Calculated properties

a mean-field microkinetic model on optB88-vdW//rev-vdW-DF2 (worse than guessing on published processes) predicts that thermal ALD of Co on Co(0001) from Co(tmeda)Cl2, then CH3CH2OH (doses: 10 Pa for 2 s then 100 Pa for 10 s, with 5 s purges, tmeda: tetramethylethylenediamine) (remark: this model missed its lab check; the model has no sink for the precursor's carbon, so any that stays limits growth; no growth of Co; that may be false, as this functional puts deposition too far uphill) has a net GPC (Co, 300 °C) of 0.00 atoms/nm² and a net GPC (Co, 400 °C) of 0.00 atoms/nm².